Computed values

## α-cristobalite SiO2(101) with 4.9 single silanols per nm², band of the C-C stretch of CH2 bonded to two C (mixed with the rock of CH2 bonded to two C; wag of CH2 bonded to two C; the highest in wavenumber of 4 such; one mode per cell) at the reacting site after the step O-H* + Ir(EtCp)(cod) → O-Ir(cod)* + EtCpH (cod = 1,5-cyclooctadiene), 1.6 nm² cell
DFT-PBEsol results
remark: such values missed their lab check in r2SCAN+rVV10; another conformer than in r2SCAN+rVV10; the product may have lower forms
ω_harm: 1070 1/cm

## hydroxyl-covered β-Ga2O3(010) slab with 5.8 terminal and 5.8 bridging OH per nm² of surface, surface Ga atom (bonded to 5 O, and to O of the adsorbate; 1.8 Å below the adsorbate-free surface's top heavy atom) beside intact adsorbed MeOH, surface concentration Γ = 0.73 nm⁻²
PBEsol ΔSCF on r2SCAN+rVV10 geometries results
remark: its lab check passed, but had no case like this; its calibration, in a metal, may not carry over
Ga 2p3/2 binding energy (referenced to the vacuum level of the adsorbate-free surface, calibrated to one measured line): 1122.32 eV

## amorphous InGaZnO4 (bare surface), one impact of a neutral 5 eV F atom, θ = 0°, aim point 0.1 Å from the topmost In atom, impact parameters 1.69 Å to O at the top and 0.10 Å to In at 1.2 Å below the top, T = 0 K
r2SCAN molecular dynamics results
remark: the total energy wasn't well conserved; one trajectory, not a mean; a learned potential made the glass
highest single-atom oxygen recoil energy in the target: 1.24 eV
highest single-atom indium recoil energy in the target: 1.96 eV
highest single-atom gallium recoil energy in the target: 0.22 eV
highest single-atom zinc recoil energy in the target: 0.08 eV

## polar o-HfO2 with 12.5% of the cations replaced by Y and 3.12% of the O sites left vacant as compensation, (111) layer under equibiaxial strain of +2%, one Hf28Y4O62 special quasi-random cell, domain-wall-free switching through Pbcm with oxygen displaced across the cation layers
DFT (LDA) results
remark: not checked against measurements
transition-state energy for polarization switching, relative to the initial polar state: 191.5 meV per formula unit
total energy change on polarization reversal with the dopant configuration frozen: 17.9 meV per formula unit
ferroelectric polarization Ps along c, half of the total reversal 2P_s: 73.3 μC/cm²

## rock-salt MgO, Ti–N complex (Ti_{Mg}–N_{O}), charge +2, spin 1/2, about C2v symmetry, nucleus: O with 1 Ti at 2.01 Å and 5 Mg at 2.14 to 2.23 Å, 4.01 Å from the atom with the most spin
DFT-HSE06 results
¹⁷O A_iso: 2.17 MHz
electron–nuclear dipolar coupling constant T for ¹⁷O (A∥ = A_iso + 2T): 0.23 MHz
electric quadrupole interaction constant eQV_zz/h of O-17: -0.55 MHz
asymmetry of the EFG tensor: 0.10
net unpaired spin inside the atomic Voronoi polyhedron: -0.002 electrons
net p-electron spin within the atom's projector augmented-wave sphere: -0.002 electrons

## bare anatase TiO2(101), F atom (bonded to C; one of 5 alike) of intact adsorbed hexafluoroacetylacetone (enol), coverage 0.86 per nm²
HSE06 ΔSCF on r2SCAN+rVV10 geometries results
remark: not checked against measurements; at best metastable, as a reacted form is lower
core-level F 1s binding-energy shift relative to F bonded to C in gaseous Hhfac, a mean over 5 such atoms: -0.83 eV

## CH2OH(ads) → HCHO(ads) + H(ads) on the Ir(100) surface
RPBE//rev-vdW-DF2 results
remark: not checked against measurements
reaction energy at infinite separation of the adsorbed species: -0.15 eV

## bare Cu(110) substrate, ordered monolayer of the thiol C4H10S (R-SH → RS* + ½ H2, R = butyl), 5.58 molecules per square nanometre, with 1 in the computational cell
r2SCAN+rVV10 on rev-vdW-DF2 geometries results
remark: not checked against measurements
φ (uncoated substrate): 4.55 eV

## the reaction SiI3CH3* → CH3* + SiI3* on Sc/Si-terminated ScSi(010) (axes c < a < b)
harmonic transition-state theory on RPBE//rev-vdW-DF2 results
remark: it probably has a faster way to split; only an estimate, as no saddle converged; a reactant or product has no intact minimum
log10 of the site-normalized backward rate constant in s⁻¹ at unit coverages, 300 °C: -1.0

## Bi at the Σ11 (332)[1-10] symmetric tilt grain boundary in bcc Mo, one solute atom per 0.93 nm²
RPBE results
remark: only its sign in r2SCAN was checked against measurements
ΔW_sep per solute atom (Rice-Wang), solute at the most stable site of either fracture surface, negative for embrittlement: -3.10 eV

## Si(110) surface with each topmost Si atom bonded to one H atom, etch step Br2(g) → Br (held as an anion, near the surface but with no covalent bond to it) + Br (on the site's own Si and its neighbour Si), with the surface's Si-Si (the named bond) parted (the first reaction of Br2 near the Si-Si chain bond of (*Si)(*SiH)SiBr2; once the site has reacted with 1 HBr), 1.25 nm² supercell
HSE06-D3(BJ)//r2SCAN+rVV10 results
remark: not checked against measurements
adsorption energy E_ads before reaction (negative = exothermic): -0.42 eV
energy of the product state with respect to the non-interacting reactants: -0.17 eV

## β-phase Si3N4 (0001) surface functionalized with chlorine at 6.0 atoms/nm² and NH at 6.0 groups/nm², etch step (*N)2(*NH)SiCl + H2O(g) → (*N)(*NH)SiCl(OH) + *NH (H2O breaking the Si-N back bond (to *N)), 1.50 nm² supercell
HSE06-D3(BJ)//r2SCAN+rVV10 results
remark: r2SCAN+rVV10 missed its lab check on barriers
ΔE‡ relative to the adsorbed reactants: 2.40 eV
ΔE‡ measured from the separated reactants: 2.24 eV
reverse barrier height: 1.63 eV

## TaSi2 [P6_222, #180], C40 structure, uniaxial tension along [10-10], all other stress components relaxed
DFT-PBEsol results
remark: not checked against measurements
engineering strain at the peak of the tensile stress–strain curve: 16.3 %

## AlP [F-43m, #216], (111) facet, stepped cleavage, slab 19.0 Å thick, in-plane lattice vectors of 7.74 and 7.74 Å at 60° to each other, aluminum atom 1.76 Å deeper than the top atom of one face
DFT-r2SCAN results
remark: may depend on the slab's thickness
partial charge from Bader analysis: 2.10 e
minimum Al-P distance: 2.325 Å

## near-interface O interstitial in the m-HfO2(001)/a-SiO2 stack, 5.1 Å into the monoclinic HfO2 from interface 2, bonded to 3 Hf + 1 O at charge +2, bonded to 3 Hf at charge -2
DFT-HSE06 results
remark: one site in one model; the defect moves or rebonds away from this site; not converged with the cell's size; this method missed its lab check
trap level Et(+2/0) above EV of monoclinic HfO2: 1.05 eV
(+2/0) trap depth below the conduction band of monoclinic HfO2 (EC − ET): 4.63 eV
(+2/0) charge transition level above the VBM of amorphous SiO2: 1.61 eV
trap level (+2/0) below EC of a-SiO2: 5.86 eV

## 2H-WS2 (P63/mmc) with Cl on 6.25% of the S sites (2.3×10²¹ cm⁻³), bulk layered crystal, periodic array of neutral dopants, at the undoped r2SCAN+rVV10 lattice, site symmetry 3m, no spin-orbit coupling
r2SCAN on r2SCAN+rVV10 geometries results
remark: not checked against measurements; another form is close in energy, and other methods may prefer it; the sampled k-points may miss some valleys
EF − EC (undoped host with the same number of electrons in jellium): 0.271 eV